{"compound": "HfZr3", "space_group": "P63/mmc", "system": "(10-13) surface", "method": "DFT-r2SCAN", "E_vac − E_F [eV]": 3.74}
{"compound": "Ho8Cr7O28(PO4)", "space_group": "I222", "method": "r2SCAN+U", "formation energy per atom [eV per atom]": -2.90}
{"compound": "ZnSnBi2(101)", "space_group": "I-42d", "method": "DFT-r2SCAN", "specific surface energy [J m-2]": 0.44}
{"compound": "scheelite-type BaMoO4", "space_group": "I41/a", "system": "ion: Cu, by: interstitial, directions: 1", "method": "a search for hops corrected in HSE06 (with a learned potential, which alone relaxed some or all structures)", "HSE06-calculated migration energy E_m of Cu_i along the easiest route [eV]": 0.562}
{"compound": "Ho2MgGe2(310)", "space_group": "P4/mbm", "method": "DFT-r2SCAN", "specific surface energy [J m-2]": 1.32}
{"compound": "Nb4AlC2", "space_group": "P6_3/mmc", "method": "DFT-PBEsol", "cell volume per atom [Å³/atom]": 14.1}
{"compound": "Sr2ZrSn(BO3)4", "space_group": "R-3", "system": "(10-14) surface", "method": "DFT-r2SCAN", "specific surface energy [J m-2]": 0.79}
{"compound": "antiperovskite Mg3AsN", "space_group": "Pm-3m", "system": "neutral N vacancy", "method": "r2SCAN+rVV10", "remark": "unsure", "total magnetic moment change ΔM upon vacancy formation [Bohr magnetons]": 0.00}
{"compound": "La2Ir3Al5", "space_group": "Ibam", "method": "DFT-r2SCAN", "formation energy per atom [eV per atom]": -0.88}
{"compound": "BiAsTeSe2", "space_group": "R3m", "method": "HSE06+D3", "calculated E_g (direct) [eV]": 0.38, "calculated SOC-corrected band gap [eV]": 0.12, "mass per unit volume [g cm⁻³]": 7.36, "energy above the convex hull of competing phases [meV atom⁻¹]": 6}
{"compound": "Zn3Ni3(AsO4)4", "space_group": "P21/c", "system": "neutral O vacancy", "method": "r2SCAN+U", "total magnetic moment change ΔM upon vacancy formation [Bohr magnetons]": 0.00}
{"compound": "Sr3Ni2Ga3", "space_group": "C2/m", "system": "face: (0 0 1)", "method": "DFT-r2SCAN", "area fraction of {001} facets in the Wulff shape [%]": 19}
{"compound": "Y3Pt4Ga7", "space_group": "C2/m", "system": "(20-1) surface", "method": "r2SCAN+rVV10", "E_vac − E_F [eV]": 4.28}
{"compound": "Ag2BeSiTe4", "space_group": "I-4", "method": "r2SCAN+rVV10", "hydrogenic donor binding energy [meV]": 41.2, "orbit radius of a donor electron in the hydrogenic model [Å]": 16.3, "static permittivity ε_s in the screened Coulomb potential of a point charge": 10.6}
{"compound": "NaNdFeWO6", "space_group": "P2_1", "method": "r2SCAN+U", "mass per unit volume [g cm⁻³]": 6.89, "energy above the convex hull of competing phases [meV atom⁻¹]": -14}
{"compound": "Hf5RhSb2", "space_group": "I4/mcm", "system": "neutral Hf vacancy defect (Vac_Hf), hafnium chemical potential at its upper limit", "method": "DFT-r2SCAN", "E_f [eV]": 1.04}
{"compound": "Mg2GaPN4", "space_group": "Pmn2_1", "method": "an optimally tuned hybrid with spin-orbit coupling", "calculated band gap E_g [eV]": 4.83}
{"compound": "Zr2Ta3Si4(100)", "space_group": "P2_1/c", "method": "RPBE", "remark": "on (100), nearest to Ta", "RPBE activation energy for H2 dissociation from the gas phase [eV]": 0.21}
{"compound": "oxyapatite Sr10O(PO4)6", "method": "DFT-HSE06", "calculated band gap E_g [eV]": 4.04}
{"compound": "tetragonal Ta5Si3(110)", "method": "DFT-r2SCAN", "specific surface energy [J m-2]": 2.81}
{"compound": "Zn2WO4", "space_group": "C2/c", "system": "Nb on W's site", "method": "a hydrogen-like model (on r2SCAN's band mass)", "remark": "a hydrogen-like estimate", "acceptor level above the VBM [eV]": 0.02, "deepest defect level measured from the nearest band edge [eV]": 0.02}
{"compound": "Ni3(AsO4)2", "space_group": "Cmce", "method": "DFT-r2SCAN", "bulk modulus [GPa]": 154}
{"compound": "Hg3In2Te6", "space_group": "C2", "method": "r2SCAN+rVV10", "mass per unit volume [g cm⁻³]": 6.93, "energy above the convex hull of competing phases [meV atom⁻¹]": 2, "energy of cohesion [eV per atom]": 2.33}
{"compound": "Li7NbO6", "space_group": "R3", "method": "a fit to the RPA's screening (on r2SCAN's bands)", "range-separation parameter [Å⁻¹]": 1.36}
{"compound": "HfZr5N5", "space_group": "C2/m", "system": "interstitial C", "method": "DFT-r2SCAN", "C binding energy (one added atom) [eV]": 2.17, "effective volume of one added carbon atom [Å³]": 1.8, "change in total magnetic moment of the cell on adding one C atom [Bohr magnetons]": 0.00}
{"compound": "Hf2ZrNi4Si4", "space_group": "Immm", "system": "interstitial C", "method": "DFT-r2SCAN", "C binding energy (one added atom) [eV]": -2.30, "effective volume of one added carbon atom [Å³]": 8.3, "change in total magnetic moment of the cell on adding one C atom [Bohr magnetons]": 0.00}
{"compound": "Ba3Rh4Sn4", "space_group": "I-43m", "method": "DFT-r2SCAN", "mean formation energy of a set of vacancies [eV]": 1.46}
{"compound": "Cs3In2I7", "space_group": "I4/mmm", "method": "r2SCANh", "cell volume per atom [Å³/atom]": 48.0}
{"compound": "CuZn2AlS4", "space_group": "I-4", "method": "DFT-r2SCAN", "cell volume per atom [Å³/atom]": 18.9}
{"compound": "cubic BaZrO3", "space_group": "Pm-3m", "method": "DD-RSH-CAM with spin-orbit coupling", "calculated band gap E_g [eV]": 5.81, "observed": "band gap 5.3 eV (cubic perovskite)"}
{"compound": "Sc15OsMo8O48", "space_group": "Fmm2", "method": "r2SCANh", "formation energy per atom [eV per atom]": -2.95}
{"compound": "Ag2MgGeTe4", "space_group": "I-4", "method": "evGW0", "calculated band gap E_g [eV]": 1.31}